Simulation summary

Calculations on trigonal NdScNpO$_6$ (space group P$\bar{3}$1c) with r2SCAN yield a spacing between the uppermost valence band and the next one of like spin of 0.00 eV and a depth of the opposite-spin valence-band top below the VBM of 0.67 eV.

Calculations on monoclinic Fr$_4$RhO$_4$ (space group C2/m) with r2SCAN+rVV10 yield a spacing between the uppermost valence band and the next one of like spin of 0.26 eV.

Calculations on monoclinic K$_2$MoBr$_4$Cl$_2$ (space group C2/m) with r2SCAN+U+rVV10 yield a spacing between the uppermost valence band and the next one of like spin of 0.11 eV.

With r2SCAN+U, we obtain for ZnMnGe2O6 (space group P21/c) a spacing between the uppermost valence band and the next one of like spin of 0.00 eV.